Calculated properties

According to DFT-r2SCAN, an In atom (bonded to 5 O; to 4 O without the defect; 3.59 Å from the defect) at an O vacancy with one H 3.0 Å away (charge -1; as H on metal; the missing O was bonded to 1 Ga and 2 Zn; the metals nearest to the vacant site are Ga at 1.6 Å, Zn at 1.7 Å, Zn at 2.0 Å, Zn at 3.0 Å and Zn at 3.2 Å) in amorphous In-Ga-Zn oxide (In:Ga:Zn = 5:1:3) (remark: not checked against measurements; a learned potential made the glass; it may ionize in a larger cell; metals trap two of the electrons, and in HSE06 such forms are almost never as stable as charge +1; without the cell's charged background, about 0.2 eV higher per unit of positive charge; with the core hole its sign may differ) has a ΔEB(In 1s, initial state) with respect to the pristine-film In average of 0.05 eV and a change in the atom's initial-state In 1s binding energy on introducing the defect of -0.26 eV.
According to r2SCAN-D4/SMD//B3LYP-D4, the aqueous oxidation of the Si-H bond of SiH(GeH₃)₂-H (a SiGe cluster model) by H₂O₂ with F⁻ (3 additional explicit water molecules, 1 M preassociated etchant, stepwise oxidation) (remark: this method missed its lab check) has a Gibbs free energy barrier at 25 °C (largest rise from the reactants or any preceding minimum) of 80.1 kJ mol⁻¹ and a log10 of the reaction rate per bond in 1/s from the Eyring equation at 25 °C with the preassociated etchant complex at 1 M of -1.2.